At the r2SCAN meta-GGA level, PtAu2Sn8 (C2/m) shows a width of hyperbolic range of 0.00 eV and a mean interband ε2 from 800 to 2500 nm of 71. At the r2SCAN meta-GGA level, La2Rh3IrSi4 (P-4m2) shows a width of hyperbolic range of 0.00 eV and a mean interband ε2 from 800 to 2500 nm of 37. At the r2SCAN meta-GGA level, Sc2Ge5 (Pmmn) shows a width of hyperbolic range of 0.00 eV and a mean interband ε2 from 800 to 2500 nm of 49. At the r2SCAN meta-GGA level, HfZr6Zn5 (Immm) shows a width of hyperbolic range of 0.00 eV and a mean interband ε2 from 800 to 2500 nm of 46. According to r2SCAN meta-GGA, SrPd5P3 (Cmcm) has a width of hyperbolic range of 0.00 eV and a mean interband ε2 from 800 to 2500 nm of 36. According to r2SCAN meta-GGA, Y3RhCu3 (C2/m) has a width of hyperbolic range of 0.00 eV and a mean interband ε2 from 800 to 2500 nm of 37. At the r2SCAN meta-GGA level, Sc6ZnAs2 (P-62m) shows a width of hyperbolic range of 0.00 eV and a mean interband ε2 from 800 to 2500 nm of 21. At the r2SCAN meta-GGA level, SrAu4 (C2/m) shows a width of hyperbolic range of 0.00 eV and a mean interband ε2 from 800 to 2500 nm of 23. According to r2SCAN meta-GGA, Y3Cu3Ga8 (C2/m) has a width of hyperbolic range of 0.00 eV and a mean interband ε2 from 800 to 2500 nm of 44. According to r2SCAN meta-GGA, Mg4Pd5Zn (P4/mmm) has a width of hyperbolic range of 0.00 eV and a mean interband ε2 from 800 to 2500 nm of 23. According to r2SCAN meta-GGA, SrPdGa (Pbcm) has a width of hyperbolic range of 0.00 eV and a mean interband ε2 from 800 to 2500 nm of 35. According to r2SCAN meta-GGA, ThSc4Mg3 (P4/mmm) has a width of hyperbolic range of 0.00 eV and a mean interband ε2 from 800 to 2500 nm of 39. At the r2SCAN meta-GGA level, Pd7InBi2Te2 (I4/mmm) shows a width of hyperbolic range of 0.00 eV and a mean interband ε2 from 800 to 2500 nm of 47. According to r2SCAN meta-GGA, LaIrZn2 (Cmcm) has a width of hyperbolic range of 0.00 eV and a mean interband ε2 from 800 to 2500 nm of 30. According to r2SCAN meta-GGA, CuZn2Ga6 (R3) has a width of hyperbolic range of 0.00 eV and a mean interband ε2 from 800 to 2500 nm of 116. According to r2SCAN meta-GGA, SrPt4Zn8 (I4/mmm) has a width of hyperbolic range of 0.00 eV and a mean interband ε2 from 800 to 2500 nm of 39. According to r2SCAN meta-GGA, Ca2PdGa6 (P-3m1) has a width of hyperbolic range of 0.00 eV and a mean interband ε2 from 800 to 2500 nm of 55. According to r2SCAN meta-GGA, ZnAl2 (Pnma) has a width of hyperbolic range of 0.00 eV and a mean interband ε2 from 800 to 2500 nm of 28. At the r2SCAN meta-GGA level, CaNi2RuGa4 (R-3m) shows a width of hyperbolic range of 0.00 eV and a mean interband ε2 from 800 to 2500 nm of 24. At the r2SCAN meta-GGA level, Mg2NiPt (I4/mmm) shows a width of hyperbolic range of 0.00 eV and a mean interband ε2 from 800 to 2500 nm of 31. At the r2SCAN meta-GGA level, BaMg8Al4 (I4/mmm) shows a width of hyperbolic range of 0.00 eV and a mean interband ε2 from 800 to 2500 nm of 62. According to r2SCAN meta-GGA, Sc4C2TeS (P-6m2) has a width of hyperbolic range of 0.00 eV and a mean interband ε2 from 800 to 2500 nm of 7.3. According to r2SCAN meta-GGA, Sc5MgAg6 (Immm) has a width of hyperbolic range of 0.00 eV and a mean interband ε2 from 800 to 2500 nm of 19. At the r2SCAN meta-GGA level, SrPdPtIn5 (Imm2) shows a width of hyperbolic range of 0.00 eV and a mean interband ε2 from 800 to 2500 nm of 41. According to r2SCAN meta-GGA, Y6P2NS3 (C2/m) has a width of hyperbolic range of 0.00 eV and a mean interband ε2 from 800 to 2500 nm of 14. At the r2SCAN meta-GGA level, Ba2Au4Sn3Bi (P-4m2) shows a width of hyperbolic range of 0.00 eV and a mean interband ε2 from 800 to 2500 nm of 33. According to r2SCAN meta-GGA, SrLaB12 (P4/mmm) has a width of hyperbolic range of 0.00 eV and a mean interband ε2 from 800 to 2500 nm of 4.1. At the r2SCAN meta-GGA level, Mg2AgIn2 (Amm2) shows a width of hyperbolic range of 0.00 eV and a mean interband ε2 from 800 to 2500 nm of 42. At the r2SCAN meta-GGA level, Y3Rh3Ga (Cmcm) shows a width of hyperbolic range of 0.00 eV and a mean interband ε2 from 800 to 2500 nm of 40. At the r2SCAN meta-GGA level, NaLuCu2P2 (P-3m1) shows a width of hyperbolic range of 0.25 eV and a mean interband ε2 from 800 to 2500 nm of 1.0. At the r2SCAN meta-GGA level, Mg5Zn2Sn (I4/mcm) shows a width of hyperbolic range of 0.00 eV and a mean interband ε2 from 800 to 2500 nm of 64. At the r2SCAN meta-GGA level, YMgIr (Pnma) shows a width of hyperbolic range of 0.00 eV and a mean interband ε2 from 800 to 2500 nm of 32.